{"formula": "a (001) superlattice of perovskite BaTiO3 and BaZrO3", "case": "1 and 1 cation planes in turn, stress-free, space group Amm2", "xc": "r2SCAN+rVV10", "remark": "not checked against measurements", "Δr_max(O) from the ideal site [Å]": 0.10}
{"formula": "perovskite BaZrO3 supercell of 8 formula units with 2 Zr replaced by Nb and 1 Ba removed", "case": "most stable ordering identified (R-3m), optimized at zero stress", "xc": "r2SCAN+rVV10", "remark": "not checked against measurements", "Δr_max(O) from the ideal site [Å]": 0.12}
{"formula": "rutile-type TiO2 with 2 Al and 1 Mo substituted on the Ti sublattice per 16-formula-unit cell", "case": "most stable configuration found, cell and ions fully relaxed, Cm symmetry", "xc": "r2SCAN+rVV10", "remark": "not checked against measurements", "Δr_max(O) from the ideal site [Å]": 0.08}
{"formula": "a (111) superlattice of perovskite BaTiO3 and BaSnO3", "case": "1 and 1 cation planes in turn, stress-free, space group Fm-3m", "xc": "r2SCAN+rVV10", "remark": "not checked against measurements", "Δr_max(O) from the ideal site [Å]": 0.05}
{"formula": "perovskite SrTiO3 with 4 Sr replaced by Ba in a supercell of 8 formula units", "case": "one quasi-random cell, (111) film at -2% biaxial strain, space group Cc", "xc": "r2SCAN+rVV10", "remark": "not checked against measurements; for one orientation of the dopants", "Δr_max(O) from the ideal site [Å]": 0.06}
{"formula": "RP-phase Sr4Ti3O10 with 1 Ca_Sr per 2 f.u.", "case": "P1 crystal, free of mechanical stress", "xc": "r2SCAN+rVV10", "remark": "not checked against measurements", "Δr_max(O) from the ideal site [Å]": 0.26}